According to DFT-r2SCAN, intermetallic Sc2Cu17 in R-3m has a ΔE_f of -0.07 eV atom⁻¹.